{"compound": "α-cristobalite SiO2(101) surface with 4.9 single silanol groups per nm²", "system": "N atom (in C16H41HfN4; bonded to 2 C and Hf; N-C 1.46 Å, N-Hf 2.11 Å) of reacted Hf(NEt2)4 (turned into C16H41HfN4 (with H from the slab, on O)), adsorbed at an areal density of 0.61/nm²", "method": "PBEsol ΔSCF on r2SCAN+rVV10 geometries", "remark": "not checked against measurements; other products may be lower", "N 1s binding-energy shift relative to gas-phase Hf(NEt2)4 (N bonded to 2 C and Hf) [eV]": -0.55}